A neutral Te vacancy (V_Te) in alpha-tellurium(IV) oxide (P4_12_12, No. 92) (Te-rich) was studied in r²SCAN, where its formation energy equals 5.46 eV.

Within r²SCAN, a neutral C vacancy (V_C) in rock salt tantalum(IV) carbide (C-rich) is found to have a formation energy of 0.65 eV.

A neutral O vacancy (V_O) in monoclinic yttrium sesquioxide (site 2a at 0 0 0, O-rich) was studied in r²SCAN, where its formation energy equals 6.79 eV.

A neutral vanadium vacancy (Vac_V) in indium orthovanadate-V (V-rich) was studied in r²SCAN, where its formation energy equals 13.15 eV.

Within r²SCAN, a neutral In vacancy (V_In) in Sr-Pd-In compound SrPdIn4 (Cmcm, No. 63) (site 4c at 0 0.57 0.25, In-rich) is found to have a formation energy of 1.06 eV.

Within r2SCAN+U, a neutral O vacancy (V_O) in yttrium manganese oxide (YMn2O5) (Pbam, No. 55) (site 4h at 0.15 0.07 0.5, O-rich) is found to have a formation energy of 2.92 eV.

A neutral La vacancy (V_La) in lanthanum lutetium oxide (LaLuO3) (Pnma, No. 62) (La-rich) was studied in r²SCAN, where its formation energy equals 12.38 eV.

A neutral Te vacancy (V_Te) in mercury cadmium telluride (HgCdTe2) (P-4m2, No. 115) (Te-rich) was studied in r2SCAN+rVV10, where its formation energy equals 1.80 eV.